Computed values

Formula	System	Functional	Result
the second transition state in the aqueous cleavage of the Ge-N bond of Ge(OH)3-NHGeH3 (a cluster model of germanium oxynitride) by water	3 further explicit waters, in pure water, associative path; at this point: Ge-N breaks	B3LYP-D4/C-PCM	length of the Ge–N bond to the leaving group 3.181 Å; unsigned wavenumber of the imaginary mode 82 cm⁻¹
first intermediate in the aqueous cleavage of the Ge-N bond of GeF3-NH2 (a cluster model of the oxidised surface of a nitride of Ge) by H3PO4	3 further explicit waters, etchant at 1 mol/L, associative path; at this point: adduct	B3LYP-D4/C-PCM	length of the Ge–N bond to the leaving group 1.982 Å; new Ge–O bond length 1.796 Å; ∠(new ligand–central atom–leaving group) 92 °